Simulation summary

| Compound | Functional | Remark | Effective work function [eV] |
|---|---|---|---|
| Ti3Ta/a-HfO2 | r2SCAN | a learned potential made the glass; this method failed a lab check: effective work function on HfO₂ | 3.555 |